Calculated properties

- cubic ordered Cd₀.₅Hg₀.₅Se (space group Fd3̄m, no. 227): DFT (r2SCAN) atomic volume 23.4 Å³/atom